{"formula": "monoclinic Cs2GeSe4(001) surface", "sg": "C2/m", "case": "terminated by Se over Cs, from the bulk band edges", "xc": "HSE06", "ionization energy [eV]": 5.00}
{"formula": "monoclinic BaTi2O5(001) surface", "sg": "C2", "case": "terminated by a half layer of Ba over O, from the bulk band edges", "xc": "r2SCAN", "ionization energy [eV]": 4.63}
{"formula": "orthorhombic SrZrF6(111) surface", "sg": "Cmme", "case": "terminated by F over F and ZrF, from the bulk band edges", "xc": "HSE06", "ionization energy [eV]": 10.57}
{"formula": "monoclinic Y(SeO3)F(001) surface", "sg": "P2_1/m", "case": "terminated by O over Se, from the bulk band edges", "xc": "HSE06", "ionization energy [eV]": 7.56}
{"formula": "NiSi64", "sg": "P-43m", "case": "(100) surface, ending in 8 Si over 8 Si, 8 Si, 8 Si, 8 Si, 8 Si and 8 Si, from the bulk band edges", "xc": "HSE06", "ionization energy [eV]": 5.37}
{"formula": "orthorhombic GaAl4Sb5(010) surface", "sg": "Imm2", "case": "terminated by AlSb over AlSb, AlSb and AlSb, from the bulk band edges", "xc": "r²SCAN+rVV10", "ionization energy [eV]": 4.96}
{"formula": "tetragonal RbNa2NiO2(100) surface", "sg": "I4/mmm", "case": "terminated by RbNa2NiO2 over RbNa2NiO2, from the bulk band edges", "xc": "r2SCAN", "ionization energy [eV]": 2.32}
{"formula": "cubic VIrGe(311) surface", "sg": "F-43m", "case": "terminated by Ir over Ge, from the bulk band edges", "xc": "r2SCAN", "ionization energy [eV]": 4.84}
{"formula": "tetragonal AgFeS2(101) surface", "sg": "I-42d", "case": "terminated by a half layer of S over Fe, from the bulk band edges", "xc": "HSE06", "ionization energy [eV]": 6.82}
{"formula": "monoclinic CdZnS2(30-1) surface", "sg": "Cm", "case": "terminated by S over Cd2Zn2S3, from the bulk band edges", "xc": "r2SCAN", "ionization energy [eV]": 6.24}
{"formula": "tetragonal AgCuZnSiTe4(001) surface", "sg": "I-4", "case": "terminated by Ag (out of AgCu) over 2 Te, from the bulk band edges", "xc": "r²SCAN+rVV10", "ionization energy [eV]": 4.41}
{"formula": "orthorhombic Pr3SbO7(110) surface", "sg": "Cmcm", "case": "terminated by a half layer of O over O, from the bulk band edges", "xc": "HSE06", "remark": "4f levels left out", "ionization energy [eV]": 6.57}
{"formula": "tetragonal La3CrN5(112) surface", "sg": "I4/mcm", "case": "terminated by a half layer of La over N, from the bulk band edges", "xc": "HSE06", "ionization energy [eV]": 2.25}
{"formula": "rhombohedral Sc7BCl12(10-10) surface", "sg": "R3", "case": "terminated by Cl over Cl, Cl, Sc (out of ScCl), Cl, Sc, Cl, ScCl and ScB, from the bulk band edges", "xc": "r2SCAN", "ionization energy [eV]": 4.14}
{"formula": "orthorhombic HgZn3Te4(110) surface", "sg": "Pmn2_1", "case": "terminated by ZnTe over Te, from the bulk band edges", "xc": "r²SCAN+rVV10", "ionization energy [eV]": 5.21}
{"formula": "tetragonal Sr2Ca2P2O(001) surface", "sg": "I4/mmm", "case": "terminated by Sr over P, from the bulk band edges", "xc": "HSE06", "ionization energy [eV]": 3.27}
{"formula": "CaWO4", "sg": "I41/amd", "case": "(100) surface, ending in O over CaWO2, from the bulk band edges", "xc": "HSE06", "ionization energy [eV]": 8.95}
{"formula": "Ba2VS4", "sg": "P21/m", "case": "(10-1) surface, ending in Ba over S, from the bulk band edges", "xc": "r²SCAN+rVV10", "ionization energy [eV]": 2.98}
{"formula": "monoclinic Pb2(SO4)F2(31-1) surface", "sg": "C2/c", "case": "terminated by O (out of PbOF) over PbF (out of PbOF) and S, from the bulk band edges", "xc": "HSE06", "ionization energy [eV]": 6.89}
{"formula": "hexagonal Ho3CuSiS7(11-20) surface", "sg": "P6_3", "case": "terminated by Ho over HoS, from the bulk band edges", "xc": "HSE06", "remark": "4f levels left out", "ionization energy [eV]": 5.05}
{"formula": "orthorhombic MgZn2O3(010) surface", "sg": "Imm2", "case": "terminated by ZnO over MgO, from the bulk band edges", "xc": "r2SCAN", "ionization energy [eV]": 6.38}
{"formula": "Tl2PtCl6", "sg": "Fm-3m", "case": "(331) surface, ending in 2 Cl (out of TlCl3) over TlCl (out of TlCl3) and Pt, from the bulk band edges", "xc": "r²SCAN+rVV10", "ionization energy [eV]": 7.25}
{"formula": "Ba6Fe8S15", "sg": "I4/m", "case": "(101) surface, ending in Fe over 3 S, from the bulk band edges", "xc": "r2SCAN", "ionization energy [eV]": 4.98}
{"formula": "tetragonal MnInAlSe4(001) surface", "sg": "I-4", "case": "terminated by a half layer of Al over 2 Se, from the bulk band edges", "xc": "r²SCAN+rVV10", "ionization energy [eV]": 7.02}